formula	symmetry	system	theory	remark	result
cleavage of the Si–N bond by H₃PO₄ in water for the Si(OH)₃-N(CH₃)SiH₃ cluster model of SiCN	-	with 3 extra explicit water molecules and 1 M etchant, via an associative route	ωB97M-V/C-PCM//B3LYP-D4	this method missed its lab check	G(reactant complex) − G(separated reactants) at 25 °C 10.9 kJ mol⁻¹; ΔG‡(TS1) vs. separated reactants (Si–O formation, 25 °C) 28.8 kJ mol⁻¹; G(adduct intermediate) − G(separated reactants) at 25 °C -6.4 kJ mol⁻¹; Gibbs free energy of the product complex relative to the separated reactants at 25 °C -51.5 kJ mol⁻¹
product complex of the gas-phase protolysis InCp + HI → InI + CpH	-	spin singlet	ωB97X-D3(BJ)	-	r_In–C (bond cleaved in the reaction) 3.18 angstrom; Mayer bond index of the In-C bond that the reaction cleaves 0.24; r_H–I (bond cleaved in the reaction) 5.57 angstrom; Mayer bond index of the H-I bond that the reaction cleaves 0.00; In–I distance (bond formed in the reaction) 2.74 angstrom; MBO of the In–I bond that forms in the reaction 0.90
reaction of HF(aq) with the low-k SiOCH model cluster Si(CH₃)(OH)₂-OSiH₃ that cleaves the Si–O bond	-	with 4 extra explicit water molecules and 1 M etchant, via an associative route	r2SCAN-D4/SMD//B3LYP-D4	this method missed its lab check; in ωB97M-V/SMD it lies below a neighboring minimum, so is no barrier from that side	ΔG of TS2 vs. separated reactants (H transfer, 25 °C) 45.3 kJ mol⁻¹; Gibbs free energy of TS3 (Si-O bond cleavage) relative to the separated reactants at 25 °C 48.2 kJ mol⁻¹
fifth transition state in the aqueous cleavage of the Si-N bond of Si(NH2)2(OH)-NHSiH3 (a cluster model of silicon nitride) by water	-	4 further explicit waters, in pure water, associative path; at this point: Si-N breaks	B3LYP-D4/C-PCM	-	distance between the central Si and the leaving N 2.415 angstrom; imaginary frequency magnitude 168 cm⁻¹
one F atom replacing one O atom in amorphous In-Ga oxide (In:Ga atomic ratio 1:5)	-	at an O site with original Ga–O bond lengths of 1.84, 1.84 and 1.92 Å	HISS	a learned potential made the glass; not checked against measurements; one site in one model; it settled at another place or with other bonds; includes a lasting rearrangement of the glass	Fermi level, counted upwards from the conduction band minimum, at which the ion takes two electrons and parts into a neutral O vacancy and a distant ion (charge +1) 0.09 eV
WNi₄	I4/m, tetragonal	(001) surface orientation, [100] transport direction, no grain boundaries, purely diffuse surface scattering	r2SCAN + a Boltzmann size-effect model	not checked against measurements; its bulk resistivity comes from a calculation that missed its lab check	ρ(295 K) of a square wire, w = h = 5 nm 63.3 μΩ·cm; ρ(295 K) of a square wire, w = h = 10 nm 47.6 μΩ·cm; ρ(295 K) of a square wire, w = h = 20 nm 39.8 μΩ·cm
CH₃NC(CH₂)NCH₃* on Al/Cu-terminated θ-CuAl₂(101)	-	-	rev-vdW-DF2	-	minimum adsorbate–surface C–Al distance 2.50 angstrom; minimum adsorbate–surface N–Al distance 1.96 angstrom; minimum adsorbate–surface N–Cu distance 2.09 angstrom; intramolecular C–C bond length of the adsorbed species 1.35 angstrom; longest C–N bond in the adsorbed species 1.47 angstrom
NiClF + HF → NiF₂ + HCl (gas-phase protonolysis)	-	-	ωB97X-D3(BJ)	-	ΔS_rxn at 298 K and 1 bar -5.1 J/(mol K); reaction zero-point energy change ΔE_ZPE -4.4 kJ mol⁻¹
amorphous In-Ga oxide (In:Ga = 1:2)	-	Ga atom (neighbours O at 1.87, 1.88, 1.92, 1.96 and 2.13 Å; nearest metal In at 3.08 Å), defect-free, quenched sample 3	r2SCAN ΔSCF	not checked against measurements; a learned potential made the glass	gallium 2p core-level binding energy minus its mean value in the film without defects -0.40 eV
Ge	Fd-3m	ordered alloy with Sb on 1 of 16 Ge sites, neutral Ge15Sb cell of symmetry R3m	r2SCAN meta-GGA	good to about 1 Å³	volume difference from the pure host crystal per antimony atom 17.0 Å^3
Nb₄N₃	I4/mmm, tetragonal	B at an interstitial site, energetically preferred site, B with 6 neighboring Nb	r2SCAN meta-GGA	-	energy quantum of the softest of the three localised boron vibrations with the host held fixed 79 meV; energy quantum of the second-highest of the three localised boron vibrations with the host held fixed 79 meV; highest of the three localised-mode energies of boron (frozen host) 93 meV
cassiterite (tin dioxide)	-	F substituting for O adjacent to In substituting for Sn, charge +1, spin 1/2, about Cs symmetry, nucleus: O with 2 Sn at 2.17 to 2.18 Å and 1 In at 2.29 Å, with the most spin	PBEsol on HSE06 geometries	-	¹⁷O A_iso -16.5 MHz; ¹⁷O anisotropic hfi parameter (A∥ − a)/2 -61.9 MHz; ¹⁷O CQ -2.52 MHz; Voronoi spin population of the atom 0.436 electrons
amorphous oxide with a metal composition of In:Ga:Zn = 1:3:6	-	O atom (bonded to 2 Ga and 1 Zn at 1.83 to 1.96 Å), quenched sample no. 6, free of defects	r2SCAN meta-GGA	such values missed their lab check; a learned potential made the glass	¹⁷O C_Q 5.12 MHz; quadrupolar asymmetry parameter ηQ 0.51
Si3≡C• hollow-site adatom near the SiO₂/4H-SiC interface, polar faces, model 3	-	0.5 Å into the amorphous SiO2 from interface 1, the Si face, (0001), of 4H-SiC against SiO2, total charge 0, reaction: C• + H2 → C-H + H	HISS	one path at one site in one model; the products have a lower arrangement; the same calculation in HSE06 missed its lab check	activation energy of the reverse reaction 0.53 eV
amorphous In-Ga-Zn oxide (In:Ga:Zn = 2:1:3)	-	O atom (neighbours Zn at 1.94 Å (which has 4 O), Zn at 1.97 Å (4 O), In at 2.08 Å (5 O), Zn at 2.47 Å (5 O); 3.86 Å from the defect) at an O vacancy (charge +2; the missing O was bonded to 1 In and 3 Zn; nearest metals Zn at 1.9 Å, Zn at 2.1 Å, In at 2.5 Å, Zn at 2.6 Å and Zn at 3.1 Å)	r2SCAN meta-GGA	not checked against measurements; a learned potential made the glass; without the cell's charged background, about 0.2 eV higher per unit of positive charge; with the core hole its sign may differ	initial-state ΔBE(O 1s) vs. the O mean in the defect-free film -0.47 eV; change in the atom's initial-state O 1s binding energy on introducing the defect -0.64 eV
F-terminated α-Al₂O₃(0001) (10.2 F/nm²)	-	reaction Al* + 3 F* + 2 N2H4(g) → Al vacancy + AlF3(N2H4)2(g) at a top Al atom (originally bonded to 3 F and 3 O), with surface reconstruction, 1.37 nm² surface cell	rev-vdW-DF2//r2SCAN+rVV10	not checked against measurements; the surface has many rebuilt forms, and lower ones may exist	net reaction energy per atom removed 1.39 eV
SiO₂/Al₀.₂₅Ga₀.₇₅N structure with polar interfaces	-	N atom (bonded to 1 Al at 1.88 Å and 3 Ga at 1.92 to 1.95 Å; 3.4 Å from the defect's centre; 3.9 Å into the Al0.25Ga0.75N from the interface at the metal face (0001) of Al0.25Ga0.75N) at a Ga dangling bond (backed by three N) with Si in place of the Ga (charge 0; 0.5 Å into the Al0.25Ga0.75N from the interface at the metal face (0001) of Al0.25Ga0.75N) in a stack	HSE06 hybrid DFT	one small model of the interface	IAO atomic charge of nitrogen in the electronic ground state -0.92 e
monoclinic zirconia	P2₁/c, monoclinic	Nb substituting for Zr, charge -1, spin 1, about C1 symmetry, nucleus: Zr with 7 O at 2.07 to 2.26 Å, 3.43 Å from the atom with the most spin	HSE06 hybrid DFT	not checked against measurements	quadrupole interaction constant eQV_zz/h for zirconium-91 -20.3 MHz; electric field gradient asymmetry parameter 0.40
aminated (001) surface of monoclinic HfO₂ with 3.8 bridging NH₂ and 3.8 bridging OH groups per nm²	-	C atom (bonded to H, N and C; one of 2 alike) of intact adsorbed pyridine, areal coverage of 0.95 per square nanometer	r2SCAN on r2SCAN+rVV10 geometries	the surface is metastable, as it has a lower form	C Bader charge (ground state) 0.54 e
amorphous Ga₂O₃	-	Ga atom (neighbours O at 1.89, 1.92, 2.09 and 2.09 Å; nearest metal Ga at 3.05 Å; 1.76 Å from the defect) with the most spin in its sphere at an O vacancy with one H 2.5 Å away (charge 0; as H on metal; the missing O was bonded to 3 Ga; the metals nearest to the vacant site are Ga at 1.8 Å, Ga at 1.8 Å, Ga at 2.5 Å, Ga at 3.1 Å and Ga at 3.4 Å)	LAK on r2SCAN geometries	a learned potential made the glass; this form is never the stable one in HSE06	atomic s spin population ρs in the PAW sphere 0.137 electrons; p spin population ρp inside the atom's PAW sphere 0.092 electrons; local d spin magnetization in the PAW sphere 0.003 electrons
reaction MoCp2Cl2(g) + 2 CH3CH(CH3)OH(g) → Mo(s) + 2 CpH(g) + 2 CH3C(CH3)O(g) + 2 HCl(g)	-	-	RPBE//rev-vdW-DF2	this method missed its lab check, putting depositions too far uphill	reaction energy without zero-point or thermal corrections 1.62 eV; Gibbs free energy of reaction at 200 °C and 1 bar partial pressure of each gas -1.24 eV; Gibbs free energy of reaction at 300 °C and 1 bar partial pressure of each gas -1.75 eV; Gibbs free energy of reaction at 400 °C and 1 bar partial pressure of each gas -2.25 eV
amorphous ternary oxide containing indium and gallium in a mole ratio of 3 to 1	-	O atom (bonded to 4 In; to 3 In without the defect; 3.42 Å from the defect) at interstitial H (charge -1; as H on metal; nearest metals In at 1.9 Å, In at 1.9 Å, In at 2.4 Å, In at 3.1 Å and In at 3.2 Å)	HSE06 on r2SCAN geometries	such values missed their lab check; a learned potential made the glass; usually not the lowest form at this charge	¹⁷O C_Q 3.54 MHz
divanadium nitride (V₂N)	P-31m, trigonal	Sn substituting for vanadium	r2SCAN meta-GGA	not checked against measurements	dissolution energy of Sn with elemental bulk Sn and V as reference states 4.44 eV
4H-silicon carbide	P6₃mc, hexagonal	Al substituting for Si adjacent to B substituting for C, 4H polytype, charge -1, spin 1/2, on the hexagonal site of Si and the quasi-cubic site of C, about Cs symmetry, nucleus: Al with 3 C at 1.96 Å and 1 B at 2.12 Å, part of the defect, 2.12 Å from the atom with the most spin	HSE06 hybrid DFT	-	quadrupole coupling constant CQ(²⁷Al) 10.9 MHz; electric field gradient asymmetry parameter 0.04; Voronoi spin population of the atom 0.146 electrons; s contribution to the site's PAW-sphere spin magnetisation 0.010 electrons; p contribution to the site's PAW-sphere spin magnetisation 0.069 electrons; d-projected spin magnetization within the atom's PAW sphere 0.015 electrons